* SrCuO6I (No. 149), +0.75% axial strain in the [1-100] direction: DFT-PBEsol (remark: doubtful: two programs disagree under PBEsol) total magnetic moment per atom 0.22 μB per atom